Computed values

At the r2SCAN+rVV10 level, the reaction Zn-O + H2O → Zn-OH + H-O of one molecule with one Zn-O bond in amorphous ZnSnO3 (at one 2.01 Å bond picked for a low transition state, with the attacked Zn bonded to 4 O, and the leaving O to 2 Sn and 1 Zn at angles of 98° and 132° to the bond, with the molecule beside it, before it reacts) (remark: a learned potential made the glass; other bonds change too) shows a Zn···O separation of the attacked centre and the leaving atom of 3.29 Å, a Zn–O distance (attacked atom to the molecule's O) of 2.03 Å, an interatomic distance between the reacting molecule's O and the migrating H of 1.05 Å and an O···H distance (leaving atom to transferred atom) of 1.41 Å.